First-principles data

Compound	Symmetry	Functional	Remark	Result
Ni3Al7	No. 229	MACE-MPA-0 (machine-learned potential)	without LO-TO splitting	ω_max(Γ) 360 cm-1
MoRuN2	No. 36	DFT (PBEsol)	-	N(E) within ~0.4 eV of E_F 0.600 states/eV per atom
GaYN2	No. 8	PET-OMAD-S (machine-learned potential)	-	lowest optical phonon frequency at Γ (imaginary shown as negative) 79.42 cm-1
Sr2ZrSnS6	P-3m1	DFT (PBEsol)	-	E_f -1.3 eV atom⁻¹